A 2D sheet of TaS₂ (in-plane εxx = εyy = +0.8%) was studied in GGA-PBE, where its workfunction equals 5.93 eV. A sheet of ReSSe was studied in r2SCAN meta-GGA, where its workfunction equals 4.59 eV. A sheet of LaZrBr2 was studied in r2SCAN meta-GGA (remark: doubtful), where its workfunction equals 4.31 eV. Within HSE06 hybrid DFT, a sheet of TiSeTe (remark: doubtful: this k-mesh is coarse for a metal) is found to have a workfunction of 4.83 eV. A 2D sheet of VSnSe₃S (in-plane εxx = εyy = +1.6%) was studied in RPBE, where its workfunction equals 5.31 eV. A 2D sheet of Zr₂Se₃S (in-plane εxx = εyy = -3%) was studied in DFT-LDA, where its workfunction equals 5.45 eV. A 2D sheet of ZrSeTe was studied in rSCAN, where its workfunction equals 5.01 eV. A 2D sheet of SnTe₅ was studied in r2SCAN meta-GGA, where its workfunction equals 5.05 eV. Within r2SCAN meta-GGA, a 2D sheet of WS₂ is found to have a workfunction of 5.87 eV. A 2D sheet of CrNbTe₄ was studied in optB86b-vdW, where its workfunction equals 4.82 eV. A sheet of HfNbS4 (-2% biaxial strain in its plane) was studied in DFT-LDA, where its workfunction equals 5.66 eV. Within GGA-PBE, a 2D sheet of MnGa₂S₄ (in-plane εxx = εyy = +0.75%) (remark: doubtful) is found to have a workfunction of 5.66 eV.